DFT results

According to r2SCAN+U, rhombohedral F₆NiRh (R3̄, No. 148) has a basal-plane hole effective mass of 12 m_e and an effective mass of holes in the c direction of 11 m_e. At the r²SCAN level, TiAuGa (F-43m) shows a mean Ti Bader volume of 11.1 Å^3, a mean Au Bader volume of 27.1 Å^3 and a mean Ga Bader volume of 17.1 Å^3. According to r2SCAN+rVV10, NiPt3Te8 (C2/m) has a minimum nickel–tellurium bond distance d_min of 2.62 Å and a minimum platinum–tellurium bond distance d_min of 2.68 Å. According to r2SCAN+rVV10, monoclinic PuRb₂ScTe₄ (P2/m, No. 10) has a conduction-band effective mass along b of 4.8 m_e and an electron mass parallel to the a-axis of 10 m_e. At the r2SCAN + spin-orbit coupling level, monoclinic Br₆CaCdRb₂ (P2₁/c, No. 14) shows a hole-band spin splitting of 0.00 meV, a valence-band spin-splitting constant of 0.00 eV Å, a conduction-band spin splitting Δ_c of 0.00 meV and a k-linear conduction-band spin-splitting coefficient of 0.00 eV Å. At the r²SCAN level, Sc2RuB6 (Pbam) shows a mean Sc Bader volume of 9.2 Å^3, a mean Ru Bader volume of 14.2 Å^3 and a mean B Bader volume of 8.9 Å^3. According to HSE, orthorhombic FeMnO₃ (Ibca, No. 73) has a maximum absolute local magnetic moment on Fe (atomic-sphere integration) of 4.03 μB and a maximum absolute local magnetic moment on Mn (atomic-sphere integration) of 3.35 μB. According to r2SCAN+U+rVV10, monoclinic Br₆CrMn (C2/m, No. 12) has an electronic density of states at the Fermi level N(E_F) of 0.51 per eV per atom.